Simulation summary

| formula | space group | system | functional | remark | ¹⁷O A-tensor eigenvalue of smallest magnitude [MHz] | intermediate-magnitude principal value of the ¹⁷O hyperfine tensor [MHz] | largest-magnitude principal value of the ¹⁷O hyperfine tensor [MHz] | core-polarization contribution to the ¹⁷O isotropic hyperfine coupling constant [MHz] |
|---|---|---|---|---|---|---|---|---|
| β-Ga2O3 | C2/m | Al on Ga's site next to Li on Ga's site, charge +1, spin 3/2, on the Ga site with 4 O at a mean 1.84 Å and the Ga site with 6 O at a mean 2.00 Å, about C1 symmetry, nucleus: O with 1 Al at 1.94 Å, 1 Li at 1.94 Å and 1 Ga at 2.05 Å, with the most spin | DFT-HSE06 | the ground state is unsure | 27.3 | 28.2 | -105 | 38.0 |